Computed values

Crystal & System & Functional & Remark & Result \\
\hline
α-cristobalite SiO$_{2}$(101) with 4.9 Q3 silanols (single Si-OH) per nm² & reaction O-H* + Sb(NMe2)3 → O-Sb(NMe2)2* + HNMe2 (first ligand exchange), surface cell area 1.63 nm² & transition-state theory on r2SCAN+rVV10 & this method missed its lab check on barriers; a barrierless path may exist & log10(k/s⁻¹) from the adsorbed state at 100 °C 11.2; log10(k/s⁻¹) from the adsorbed state at 200 °C 11.4; log10(k/s⁻¹) from the adsorbed state at 300 °C 11.5; log10(k/s⁻¹) from the adsorbed state at 400 °C 11.5 \\
Ge(111) with a monolayer of H (one on each outermost Ge atom) & etch step (*Ge)SiF3 → *GeF + SiF2(g) (SiF2 leaving), 1.25 nm² supercell & transition-state theory on HSE06-D3(BJ)//r2SCAN+rVV10 with a CCSD(T) cluster correction & r2SCAN+rVV10 missed its lab check on barriers; the products lie above the transition state; the saddle may be that of another motion & log₁₀[k(25 °C)/s⁻¹] for the barrier-crossing step -32.8; log₁₀[k(250 °C)/s⁻¹] for the barrier-crossing step -12.5; log₁₀[k(600 °C)/s⁻¹] for the barrier-crossing step -1.7 \\
NH$_{2}$/NH-terminated β-Si$_{3}$N$_{4}$(0001) (6.0 NH$_{2}$/nm², 6.0 NH/nm²) & etch step (*N)2(*NH)Si(OCH3) + HF(g) → (*N)2SiF(OCH3)···*NH2 (HF adding across the Si-N back bond (to *NH)), 1.50 nm² supercell & transition-state theory on HSE06-D3(BJ)//r2SCAN+rVV10 with a CCSD(T) cluster correction & r2SCAN+rVV10 missed its lab check on barriers & log10(k/s⁻¹) for barrier crossing from the adsorbed state at 25 °C -16.5; log10(k/s⁻¹) for barrier crossing from the adsorbed state at 250 °C -4.0; log10(k/s⁻¹) for barrier crossing from the adsorbed state at 600 °C 2.5 \\
amorphous Al$_{2}$O$_{3}$ with 7.2×10¹⁴ F atoms/cm² & ligand transfer F* + Al(C2H5)3 → C2H5* + AlF(C2H5)2, which hands C2H5 to a top Al atom (originally bonded to 2 O and 2 F), surface unit cell of 1.11 nm² & transition-state theory on r2SCAN+rVV10 & this method missed its lab check on barriers; a higher saddle may lie on the way; one patch of a glass that a learned potential made; the products lie above the transition state; the surface is metastable, as it has a lower form & log10(k/s⁻¹) from the adsorbed state at 150 °C 5.5; log10(k/s⁻¹) from the adsorbed state at 250 °C 6.8; log10(k/s⁻¹) from the adsorbed state at 350 °C 7.7 \\